{"formula": "Cl-terminated Si(100)-(2×1) (one Cl per dimer atom)", "case": "recoil ejection of Cl from the surface, kick 50° from the outward normal at a random open azimuth to the Cl atom, which has 1 Cl-Si bond to the surface and is outermost, 1.18 nm² cell at 0 K, one trajectory after a recoil of 5.899 eV", "xc": "r2SCAN molecular dynamics", "rise of the Cl (at 16.68 fs) [Å]": 0.54, "rise of the Cl (at 39.2 fs) [Å]": 1.03, "rise of the Cl (at 68.08 fs) [Å]": 1.51, "rise of the Cl (at 99.98 fs) [Å]": 2.04, "rise of the Cl (at 129.4 fs) [Å]": 2.51, "rise of the Cl (at 162.96 fs) [Å]": 3.05}